DFT results

r2SCAN+rVV10 predicts that CsIr2B2 (space group I4/mmm) has a volume of 18.2 Å³ per atom. DFT (r2SCAN) gives ordered Co₃Ge₀.₄Si₀.₆ (space group Immm, No. 71) a volume of 10.9 Å³ per atom.